Calculated properties

formula; case; method; remark; binding energy (positive if bound) relative to interstitial H 5.1 Å into the amorphous GeO2 (Fermi level at the CBM of Ge) [eV]
Ge dangling bond (backed by three O) with added H near the interface of nitrided GeO2 on Ge(001); 5.1 Å into the a-GeO2 from interface 1; HSE06 hybrid DFT; "one site in one model; a lower structure may be missing; not checked against measurements"; 1.02